Computed values

## GaCuAu$_{2}$ in Amm2, no. 38
r²SCAN results
EFG tensor eigenvalue V$_{zz}$ for Au: -8.39 ×10²¹ V/m²
EFG asymmetry parameter η at the Au site: 0.42
absolute value of eQV_zz/h at the gold nucleus: 111 MHz
frequency of the uppermost Au NQR line: 57.1 MHz

## Ca3AuGe3 in C2/m
r²SCAN results
EFG tensor eigenvalue V$_{zz}$ for Au: 30.2 ×10²¹ V/m²
EFG asymmetry parameter η at the Au site: 0.13
absolute value of eQV_zz/h at the gold nucleus: 399 MHz
frequency of the uppermost Au NQR line: 200 MHz

## AuSn in Fddd
r²SCAN results
EFG tensor eigenvalue V$_{zz}$ for Au: 10.8 ×10²¹ V/m²
EFG asymmetry parameter η at the Au site: 0.17
absolute value of eQV_zz/h at the gold nucleus: 143 MHz
frequency of the uppermost Au NQR line: 71.6 MHz

## Au$_{2}$Pd$_{6}$BP in R$\bar{3}$, no. 148
r²SCAN results
EFG tensor eigenvalue V$_{zz}$ for Au: -5.80 ×10²¹ V/m²
EFG asymmetry parameter η at the Au site: 0.00
absolute value of eQV_zz/h at the gold nucleus: 76.8 MHz
frequency of the uppermost Au NQR line: 38.4 MHz